Calculated properties

fluorinated monoclinic HfO2(001), with 7.6 bridging F per nm², Cl atom (bonded to Hf of the surface) of reacted HCl (split into Cl (on Hf) and H (on O)), coverage 0.95 per nm²; r²SCAN+rVV10 (remark: one of several forms of this termination; the surface is metastable, as it has a lower form; other products may be lower); bond length Cl-Hf (to the surface): 2.44 Å; height above the adsorbate-free surface's top heavy atom: 1.2 Å
the gas-phase ligand exchange IrH3F3 + SiH4 → IrH4F2 + SiH3F; PBE0-D3(BJ)//ωB97X-D3(BJ) (remark: not checked against measurements; DFT didn't confirm the whole path; a species has a lower, rearranged form; strong spin-orbit coupling is left out; a species is a high-lying quartet, not what would really form); transition-state enthalpy at 298 K (relative to the separated reactants, quartet path, step 1 of 2): -41.2 kJ/mol
non-crystalline Ga-Zn oxide of metal composition Ga:Zn = 2:1, O atom (bonded to 1 Ga and 3 Zn; 2.39 Å from the defect) at an O vacancy holding two H (charge 0; as two H on metals; the missing O was bonded to 2 Ga and 1 Zn; nearest metals Ga at 1.7 Å, Ga at 1.9 Å, Zn at 2.0 Å, Zn at 3.0 Å and Ga at 3.1 Å); r²SCAN (remark: not checked against measurements; a learned potential made the glass; with the core hole its sign may differ); initial-state O 1s binding-energy shift (relative to its element's mean in the defect-free film): 0.41 eV; initial-state O 1s binding-energy shift (relative to the same atom without the defect): 0.35 eV
polar orthorhombic (Pca21) HfO2 with La on 12.5% of the cation sites and compensating vacancies on 3.12% of the O sites, with the dopants filling adjacent cation planes in turn, normal to the polar phase's a axis, stress-free, Hf28La4O62 cell, lowest unconstrained path found for polarization reversal in 32 formula units; HSE06 on r²SCAN+rVV10 geometries (remark: not checked against measurements); switching barrier: 49.8 meV per formula unit
reaction NiCp2* → Ni(cyclo[CCHCHCHCH])(Cp)* + H* on Ni/Si-terminated NiSi(111) precovered with 5.2 CH3 per nm², 1.54 nm² cell; harmonic transition-state theory on RPBE//rev-vdW-DF2 (remark: the barrier may be too high, as the path starts above the reactants' lowest state; the layer rearranges into a higher form than its reference, and a lower one may exist; may be too fast, as any rise to the separated fragments isn't counted); log10 of the reaction probability per collision from the gas (300 °C, if the layer doesn't block it): -29.4
wurtzite AlN (P63mc), B on Al's site next to a vacancy of N, charge +1, Cs symmetry, local vibrational mode: the highest of 2; r²SCAN (remark: may lie within the host's longitudinal optical band); harmonic wavenumber: 950 cm-1; harmonic wavenumber (¹⁰B in place of ¹¹B at the defect's B): 978 cm-1; harmonic wavenumber (¹⁵N in place of ¹⁴N at an N 1.53 Å from the defect's B): 946 cm-1
gallium and lutetium co-doped zinc blende AlN, 8.33 at.% Ga and 8.33 at.% Lu on the cation sublattice, stress-free, one quasi-random Al40Ga4Lu4N48 cell; r²SCAN+rVV10 (remark: not checked against measurements); lattice constant a: 4.436 Å
bare Cu(111), C atom (bonded to 3 H and N; one of 2 alike) of intact adsorbed SiH3(NMe2), coverage 1.14 per nm²; r²SCAN on r²SCAN+rVV10 geometries; Bader charge of C (ground state): 0.31 e; Bader charge of C (with the core hole, counting its charge): -0.79 e; adsorbate's gain of Bader electrons with the core hole (which overstates the charge transfer): 0.52
gas-phase ligand exchange Pt(MeCp)(CH3)3 + SiH(CH3)3 → PtH(MeCp)(CH3)2 + Si(CH3)4; r²SCAN-D4//ωB97X-D3(BJ) (remark: not checked against measurements; part of the path wasn't followed, so the barrier may be higher; a far lower saddle may exist); activation enthalpy at 298 K (from separated reactants, singlet path): 159.8 kJ/mol
SiO$_2$(101) (α-cristobalite, 4.9 single silanols/nm²), reaction O-H* + SiHMe3 → O-SiMe3* + H2 (first ligand exchange), 1.63 nm² cell; transition-state theory on r²SCAN+rVV10 (remark: this method missed its lab check on barriers); log10 of the rate constant of crossing the barrier in s⁻¹ (from the adsorbed state, 300 °C): -1.6; log10 of the rate constant of crossing the barrier in s⁻¹ (from the adsorbed state, 400 °C): 0.4
pristine α-Al$_2$O$_3$(1$\bar{1}$02), ordered monolayer of the amine C8H19N (R-NH2 → RNH2*, R = octyl); rev-vdW-DF2 (remark: this kind of calculation missed its lab check); packing density with the lowest energy per molecule (out of 2.74 and 4.11): 4.11 molecules/nm²
bare θ-TaN(0001), ending in Ta, ordered monolayer of the amine C4H11N (R-NH2 → RNH2*, R = butyl), 4.48 molecules per nm², 1 per cell; BEEF-vdW on rev-vdW-DF2 geometries (remark: this kind of calculation missed its lab check; such changes were mostly too negative); change in work function on coating: -2.73 eV
non-crystalline In–Ga–Zn oxide with [In]:[Ga]:[Zn] = 3:1:1, In atom (bonded to 6 O; 2.67 Å from the defect) at interstitial H (charge -1; as a hydroxyl; nearest metals Ga at 2.5 Å, In at 2.7 Å, Ga at 2.7 Å, In at 2.9 Å and Ga at 3.1 Å); r²SCAN (remark: such values missed their lab check, which had only other elements; a learned potential made the glass; it may ionize in a larger cell; metals trap two of the electrons, and in HSE06 such forms are almost never as stable as charge +1; includes a lasting rearrangement of the glass); quadrupole coupling C_Q of ¹¹⁵In: 154 MHz; field-gradient asymmetry η: 0.06
H at an interstitial site in amorphous Sn-Zn oxide (Sn:Zn = 1:1 at. ratio), 155-atom sample no. 3, Fermi level at the conduction band minimum, against ½H2; r²SCAN (remark: a learned potential made the glass; not checked against measurements); formation energy at the most stable site (charge +1): -1.25 eV; formation energy at the most stable site (charge -1, counting only the hydride at -1): 1.11 eV
amorphous In-Ga-Zn oxide (In:Ga:Zn = 5:1:3), O atom (bonded to 2 In and 2 Zn; 3.72 Å from the defect) at an O vacancy (charge +2; the missing O was bonded to 2 In and 2 Zn; nearest metals In at 2.1 Å, Zn at 2.4 Å, In at 2.6 Å, Zn at 2.8 Å and Zn at 2.8 Å); r²SCAN (remark: such values missed their lab check; a learned potential made the glass; includes a lasting rearrangement of the glass); quadrupole coupling C_Q of ¹⁷O: 1.12 MHz; field-gradient asymmetry η: 0.43
a-InGaZnO$_4$, O atom (bonded to 2 In, 1 Ga and 1 Zn; 3.22 Å from the defect) at an O vacancy with one H 2.4 Å away (charge -1; as H on metal; the missing O was bonded to 3 In and 1 Ga; the metals nearest to the vacant site are Ga at 1.4 Å, In at 1.9 Å, In at 2.1 Å, In at 2.5 Å and Ga at 3.4 Å); r²SCAN (remark: not checked against measurements; a learned potential made the glass; it may ionize in a larger cell; metals trap two of the electrons, and in HSE06 such forms are almost never as stable as charge +1; without the cell's charged background, about 0.2 eV higher per unit of positive charge; with the core hole its sign may differ); initial-state O 1s binding-energy shift (relative to its element's mean in the defect-free film): -0.36 eV; initial-state O 1s binding-energy shift (relative to the same atom without the defect): 0.07 eV